compound & symmetry & system & method & remark & result & experimental value \\
\hline
CaAgGa$_{3}$ intermetallic & #119 & - & OFR2 & - & enthalpy of formation -0.39 eV per atom & - \\
In2O3 & Cmc21 & +1.5% biaxial strain in the (001) plane & HSE06 & - & calculated band-gap energy 2.63 eV & unstrained In2O3 (cubic, Ia-3): band gap = 2.8 eV \\
MgHg$_{2}$Zn$_{3}$Te$_{6}$ (magnesium mercury zinc telluride) & #25 & - & DSH+SOC & - & calculated E$_{g}$ (direct) 1.385 eV & - \\
NiSn$_{4}$ intermetallic & #152 & - & HSE06 & - & density of states within about 0.4 eV of the Fermi energy 0.365 states/eV per atom & - \\
Co$_{3}$Pt$_{2}$Cu intermetallic & #12 & -0.75% biaxial strain parallel to (001) & PBEsol+DMFT & - & largest long-lived d-shell local moment in the paramagnetic state 1.313 μB; maximum instantaneous local moment of a d shell 1.788 μB; quasiparticle mass enhancement 2.986 & - \\
Al$_{8}$PAs$_{5}$Sb$_{2}$ & #160 & - & HSE06 & - & calculated band-gap energy 1.14 eV & - \\
beta-cristobalite silicon(IV) oxide & #122 & +2.4% biaxial strain parallel to (100) & HSE06 & doubtful: two programs disagree under PBEsol & hole effective mass (harmonic mean over directions) 1.991 m0 & - \\
Sc$_{2}$CuAgO$_{4}$ (scandium copper silver oxide) & #187 & - & PBEsol & without LO-TO splitting & ω$_{max}$(Γ) 720 cm-1 & - \\
MgErIr$_{4}$ intermetallic & #216 & - & HSE12s & - & calculated band-gap energy 0.00 eV & - \\
C$_{10}$H$_{8}$Br$_{2}$F$_{2}$Sb$_{2}$Pt & #2 & +2% biaxial strain parallel to (100) & sX-LDA & - & calculated E$_{g}$ (direct) 0.817 eV & - \\
SmNi2Sb2 & I4/mmm & - & r²SCAN+SOC & not the ground state & net magnetization 1.14 μB/atom & - \\
Ti12FeCo3 & C2/m & - & r2SCAN & - & unit cell dimension a 10.17 Å; cell length b 8.833 Å; cell length c 5.348 Å; D$_{calc}$ 5.653 g/cm³; average nearest-neighbour interatomic distance 2.535 Å; lattice angle β of the conventional cell 99.40 ° & - \\